Crystal & Symmetry & Case & Theory & Remark & Result & measured \\
\hline
Fe$_{2}$Ta & P6$_{3}$/mmc & - & DFT-PBE & - & net magnetic moment μ 0.70 μB/atom & - \\
rutile GeO2 & P42/mnm & - & DFT-PBEsol & - & direction-averaged hole mass m$_{h}$ (harmonic mean) 1.274 m_e & - \\
C$_{5}$Mo$_{6}$ & C2/m & - & DFT-PBE & - & density of states N(E) averaged over approximately E$_{F}$ ± 0.4 eV 0.602 states/eV per atom & - \\
GeO$_{8}$Si$_{3}$ & C2/m & +1.5% biaxial strain in the (100) plane & rigid-ion Morse (force field) & - & V/N 8.8 Å3/atom & - \\
CdO$_{4}$Zn$_{3}$ & Amm2 & +4.5% biaxial strain in the (001) plane, other dimensions held & SevenNet-l3i5+D3(BJ) (machine-learned potential) & - & lowest ω$_{opt}$(Γ) (< 0 if imaginary) 70.29 1/cm & - \\
calcite-type BInO$_{3}$ & - & -0.5% biaxial strain in the (0001) plane & HSE06@PBE & - & theoretical direct band gap 5.200 eV & - \\
AlGaPSb & R3m & - & DFT-PBEsol & - & direction-averaged hole mass m$_{h}$ (harmonic mean) 0.147 m_e & - \\
BaCaTi2O6 & P4/mmm & at 8 GPa & DFT-PBE & - & electron effective mass m* 0.57 m_e & - \\
Fe2CrO4 & Imma & - & DFT-r2SCAN & - & theoretical E$_{CBM}$ − E$_{VBM}$ over the mesh k-points only (may exceed the true E$_{g}$, taken as 0 if below 0.1 eV) 0.00 eV & - \\
CeClO & P4/nmm & - & DFT-PBE & - & unit-cell parameter a 4.076 Å; unit-cell edge length c 6.914 Å; calculated density 5.538 g cm⁻³; avg. NN distance r$_{NN}$ 2.632 Å & a = 4.08, c = 6.831 Å (PbFCl type), density = 5.5 g/cm³ (tetragonal) \\
CSi$_{7}$ & Amm2 & - & DFT-PBEsol & - & theoretical bandgap 0.00 eV & - \\
O$_{2}$SnZn & P3m1 & - & PBE+D3(BJ) & without LO-TO splitting & top zone-centre optical mode 480 1/cm & - \\